First-principles data

formula	space group	case	theory	remark	result
SnAu₄GeSb₂	Imma, no. 74	-	HISS	-	density of states within about 0.4 eV of the Fermi energy 0.366 states/eV per atom
Ge₂OF₄	Cc, no. 9	neutral Hᵢ, 28 atoms/cell	r2SCAN+rVV10	-	net spin magnetization integrated over the cell 1 Bohr magnetons
GaHg₂AgTe₄	I-42m, no. 121	Cu_Hg, substituted fraction x = 1/8	BEEF-vdW	doubtful: it includes the strain energy of another functional's geometry	ΔE_sub 0.2 eV
Nb₆Si₅	C2/c, no. 15	neutral V_Si (next to 8 Nb and 2 Si), 44-atom cell, Si-rich growth conditions	PET-OMat-S (machine-learned potential)	-	energy of formation 2.5 eV
HfAu	P4/nmm, no. 129	-	OFR2	-	density of states within about 0.2 eV of the Fermi energy 0.491 states/eV per atom; Fermi-surface average of v_F 4.987 10⁵ m/s
AgP2VS6	-	Mg substituting for P in a sheet, 1 in 4	r²SCAN	not the ground state; doubtful	VBM depth below vacuum 6.2 eV
GaInSSe	Pmn2₁, no. 31	(100) slab, 3.9 Å slab	PBEsol	-	electron affinity (EA) 4.5 eV
PbCdEu	P6₃mc, no. 186	(11-20) slab, 7.5 Å slab	r²SCAN	-	density of states within about 0.2 eV of the Fermi energy 1.242 states/eV per atom; spin polarization near E_F 73.70 %; highest spin magnetic moment among all atomic sites 6.588 Bohr magnetons